Calculated properties

DFT-r2SCAN predicts that the recoil ejection of SiF from the surface of Si(100)-(2×1):Cl surface (one Cl per dimer atom) after substitution of F for Cl at 0.8 sites/nm² (kick along the outward normal to the group SiF as a whole, which has 3 Si-Si bonds to the surface and whose Si lies 1.95 Å below the highest atom, 1.18 nm² cell at 0 K) has an average Si–Si bond distance to the substrate before the kick of 2.37 Å, a d(Si-F) within the group, prior to the kick of 1.61 Å and a Σq_Bader of the group before the kick of -0.02 e.